nonpolar o-phase (Pbcn) Hf$_{0.5}$Zr$_{0.5}$O$_2$ (011) film with 3 layers of metal ions and vacuum on both sides, clean slab, Hf and Zr on alternating planes, indexed to a 4.9 × 5.7 × 5.2 Å bulk cell / one-shot HSE06 on r²SCAN+rVV10 orbitals and geometries (remark: not checked against measurements; it may have no barrier to the lower form; only metastable) / surface energy (mean of both faces) 1.7 J/m² / energy relative to the bulk monoclinic (P21/c) phase 1459.2 meV per cation
isolated slab with 3 metal-atom layers built from bulk P21/c HfO$_2$ in the (001) orientation, nothing adsorbed on either face / LDA on r²SCAN+rVV10 geometries (remark: not checked against measurements; it may have no barrier to the lower form; only metastable) / surface energy (mean of both faces) 2.2 J/m² / energy relative to the bulk monoclinic (P21/c) phase 1184.9 meV per cation / magnitude of the difference between its faces' vacuum levels 0.25 eV
a free-standing (100) film of 7 cation layers cut from monoclinic (P21/c) ZrO2, bare / LDA on r²SCAN+rVV10 geometries (remark: not checked against measurements) / surface energy (mean of both faces) 2.1 J/m² / energy relative to the bulk monoclinic (P21/c) phase 515.9 meV per cation / magnitude of the difference between its faces' vacuum levels 0.25 eV